Computed values

[RPBE] Sc-doped Σ9 (221)[1-10] symmetric tilt grain boundary of fcc Cu, one solute atom per 0.77 nm² (remark: the same calculation in r2SCAN missed its lab check): E_seg,min (from a bulk Cu substitutional site, negative if bound) = -0.51 eV